Calculated properties

cubic wolfram in Pm-3n, Na_W defect, most stable of the symmetry-inequivalent sites by PBEsol on r²SCAN geometries (remark: not checked against measurements) → solution energy (against bulk Na) 4.37 eV
orthorhombic dinickel silicide in Pnma, Ta_Si defect, chemical potentials bounded by the elemental phases or spontaneous vacancy formation, competing compounds not considered by PBEsol on r²SCAN geometries (remark: not checked against measurements) → solution energy (Ni-rich, Ta from bulk Ta) -0.06 eV, solution energy (Si-rich, Ta from bulk Ta) 1.81 eV
Ta2C in P-3m1, La on Ta's site by RPBE on r²SCAN geometries (remark: not checked against measurements) → solution energy (against bulk La and bulk Ta) 4.54 eV
added La atom in a-CaMgSi2O6, +3 charge state, Fermi level at the middle of the gap, averaged over supercells using the most stable site in each by PBEsol on r²SCAN geometries (remark: not checked against measurements; a learned potential made the glass) → solution energy (against bulk La) -4.09 eV, solution energy (against a free La atom) -8.84 eV
added Au atom in a-ZrB2, optimized from starting points in the largest free-volume pockets, avg. over sites by DFT-r2SCAN (remark: not checked against measurements; a learned potential made the glass) → solution energy (against bulk Au) 0.91 eV
RhAl in Pm-3m, Zr on Al's site by DFT-r2SCAN (remark: not checked against measurements) → solution energy (against bulk Zr and bulk Al) 1.08 eV
NbSi2 in P6222, Ni on Si's site, rich limits set by the pure elements or spontaneous vacancies, ignoring other compounds by PBEsol on r²SCAN geometries (remark: not checked against measurements) → solution energy (Nb-rich, Ni from bulk Ni) 0.09 eV, solution energy (Si-rich, Ni from bulk Ni) 1.08 eV
cubic nickel disilicide in Fm-3m, C_i defect, C at the most stable site, with 3 Si and 1 Ni neighbors, relative to diamond by PBEsol on rescaled r²SCAN geometries (remark: not checked against measurements) → solution energy (without zero-point energy) 3.40 eV
cubic AlOs in Pm-3m, La_Al defect, chemical potentials bounded by the elemental phases or spontaneous vacancy formation, competing compounds not considered by DFT-r2SCAN (remark: not checked against measurements) → solution energy (Os-rich, La from bulk La) 3.22 eV, solution energy (Al-rich, La from bulk La) 4.10 eV
hexagonal AlTa2C in P6_3/mmc, Os_Ta defect by optB86b-vdW on r²SCAN geometries (remark: not checked against measurements) → solution energy (against bulk Os and bulk Ta) 2.03 eV
AuAl2 in Fm-3m, Ag on Au's site, rich limits set by the pure elements or spontaneous vacancies, ignoring other compounds by DFT-r2SCAN (remark: not checked against measurements) → solution energy (Au-rich, Ag from bulk Ag) 1.48 eV, solution energy (Al-rich, Ag from bulk Ag) 0.03 eV
NbN in P-6m2, Ga on N's site, rich limits set by the pure elements or spontaneous vacancies, ignoring other compounds by optB86b-vdW on r²SCAN geometries (remark: not checked against measurements) → solution energy (Nb-rich, Ga from bulk Ga) 5.04 eV, solution energy (N-rich, Ga from bulk Ga) 7.71 eV
interstitially incorporated Ni in H-containing amorphous SiBCN (8% H), +1 charge state, Fermi level at the middle of the gap, averaged over supercells using the most stable site in each by DD-PBE0 on r²SCAN geometries (remark: not checked against measurements; the glass is a bond-switching model; the guest binds to a flaw of the glass in some cells; charge or spin leaves the guest in some cells; the glass settled further in some cells) → solution energy (against a free Ni atom) -3.24 eV
interstitial Ag in Si-rich a-SiN:H (13 at.% H), +1 charge state, Fermi level at the middle of the gap, averaged over supercells using the most stable site in each by DFT-r2SCAN (remark: not checked against measurements; the glass is a bond-switching model) → solution energy (against bulk Ag) 1.89 eV, solution energy (against a free Ag atom) -0.98 eV
orthorhombic titanium disilicide in Cmcm, Ca_Ti defect by PBEsol on r²SCAN geometries (remark: not checked against measurements) → solution energy (against bulk Ca and bulk Ti) 2.44 eV
TiB2 in P6/mmm, interstitial Ta by DFT-r2SCAN (remark: not checked against measurements; may not be converged with the cell's size; it pushes an atom of Ti off its site) → solution energy (against bulk Ta) 11.67 eV
orthorhombic iridium monosilicide in Pnma, Cr_Ir defect by DFT-r2SCAN (remark: not checked against measurements) → solution energy (against bulk Cr and bulk Ir) 0.97 eV
added Au atom in a-W64B20N16, optimized from starting points in the largest free-volume pockets, avg. over sites by PBEsol on r²SCAN geometries (remark: not checked against measurements; a learned potential made the glass; the glass settled further at some sites) → solution energy (against bulk Au) 1.09 eV
orthorhombic molybdenum mononitride in Pnma, Ta_i defect by DFT-r2SCAN (remark: not checked against measurements; the perfect host can distort, which makes this less sure; it pushes an atom of Mo off its site) → solution energy (against bulk Ta) 7.00 eV
added Ag atom in a-La2Si2O7, -1 charge state, Fermi level at the middle of the gap, averaged over supercells using the most stable site in each by DFT-r2SCAN (remark: not checked against measurements; a learned potential made the glass) → solution energy (against bulk Ag) 3.09 eV, solution energy (against a free Ag atom) 0.22 eV
hexagonal tantalum(III) nitride in P-6m2, Ge_N defect, chemical potentials bounded by the elemental phases or spontaneous vacancy formation, competing compounds not considered by PBEsol on r²SCAN geometries (remark: not checked against measurements; may not be converged with the cell's size) → solution energy (Ta-rich, Ge from bulk Ge) 4.24 eV, solution energy (N-rich, Ge from bulk Ge) 6.91 eV
extra Ni atom in amorphous hydrogenated SiC (SiC:H) containing 42% H, defect charge 0, energetically preferred site of each cell, arithmetic mean over cells by DFT-r2SCAN (remark: not checked against measurements; the glass is a bond-switching model) → solution energy (against bulk Ni) 0.88 eV, solution energy (against a free Ni atom) -3.71 eV
PtAl2 in Fm-3m, Ta on Al's site by optB86b-vdW on r²SCAN geometries (remark: not checked against measurements) → solution energy (against bulk Ta and bulk Al) 1.52 eV
an extra V atom in amorphous Ta50N32O18, relaxed from the largest voids, mean over sites by DFT-r2SCAN (remark: not checked against measurements; a learned potential made the glass; an estimate, as the glass settled further at some sites) → solution energy (against bulk V) -0.08 eV